First-principles data

- Ag2SbTe3 (Immm): r2SCAN+rVV10 states at Fermi level with spin-orbit coupling 0.46 per eV per atom
- C16H14NPS2 (Pc): r2SCAN+rVV10 distance to the next valence band 0.00 eV